bare Mo(110), Mo(CO)6 adsorbed on a full inhibitor layer of trimethoxy(propyl)silane (bound by Si(nPr)(OMe)3 → SiC5H13O2* + CH2O* + ½ H2; 2.0 per nm²), 1.54 nm² cell; rev-vdW-DF2//r2SCAN+rVV10 (remark: not checked against measurements); molecular adsorption energy (negative if bound): -0.47 eV